Computed values

Q: What does r2SCAN, averaged at 300 K give for SrZnInP2 (R-3m)?
A: The mean hole effective mass m_h* is 0.277 m_e.

Task: estimate the a calculation of effective masses (r2SCAN on HSE06's structure, without spin-orbit coupling) result for Li₂SnO₃ (lithium tin oxide) (C2/m, #12).
Answer: mean hole effective mass m_h* 2.53 m_e, DOS effective mass of electrons m_de 0.45 m_e, effective electron mass m_n* in the direction of lowest mass 0.43 m_e, electron effective mass in the heaviest direction 0.53 m_e, energy of the next band above the CBM at the same k-point, relative to the CBM 3.11 eV and DOS effective mass m_d* for holes 11.79 m_e